Task: estimate the PET-MAD-S 1.6 (machine-learned potential) result for Mo₄Al₃ (space group P6/mmm, No. 191).
Answer: mean atomic volume 15 Å³ per atom

Task: estimate the rVV10 result for SiGe₅P₆ (space group Cm, No. 8).
Answer: mean atomic volume 22 Å³ per atom

Task: estimate the GAM result for NaIrSe₂ (space group P-3m1, No. 164).
Answer: mean atomic volume 22 Å³ per atom

Q: What does OFR2 give for HfZr₃Pd₈ (space group Immm, No. 71)?
A: The mean atomic volume is 17 Å³ per atom.

Q: What does r2SCAN+SOC give for ZnAl₂SnSb₄ (space group I-42m, No. 121)?
A: The mean atomic volume is 30 Å³ per atom.

Q: What does LAK give for BaSrAu₂ (space group P4/mmm, No. 123)?
A: The mean atomic volume is 32 Å³ per atom.

Task: estimate the SevenNet-l3i5 (machine-learned potential) result for potassium hexafluorotantalate(V) (space group R-3m, No. 166).
Answer: mean atomic volume 17 Å³ per atom

Q: What does GFN1-xTB (tight binding) give for Pb₃HgSe₄ (space group P4/mmm, No. 123)?
A: The mean atomic volume is 25 Å³ per atom.